Computed values

compound & case & theory & remark & log10 of the net rate per site in s⁻¹ at 150 °C, for this reaction in the absence of competing ones & log10 of the net rate per site in s⁻¹ at 250 °C, for this reaction in the absence of competing ones & log10 of the net rate per site in s⁻¹ at 350 °C, for this reaction in the absence of competing ones \\
\hline
amorphous SiO2 with 4.1 OH per nm² & reaction O-[C3H9Si]* + Ru(dmpd)2 → O-Ru(dmpd)* + [C3H9Si]dmpd (Ru(dmpd)2 = bis(2,4-dimethylpentadienyl)ruthenium) at a full inhibitor layer of (dimethylamino)trimethylsilane (bound by SiMe3(NMe2) + H* → SiC3H9* + C2H7N; 2.8 per nm²), less one molecule per cell,, 1.45 nm² cell, gas at 10 Pa & transition-state theory on optB88-vdW//r2SCAN+rVV10 & not checked against measurements; from a constrained structure, not a true saddle; one patch of a glass that a learned potential made; the final products' energy is unknown; the slab has a lower form; with estimated vibrations & -24.5 & -20.1 & -17.0 \\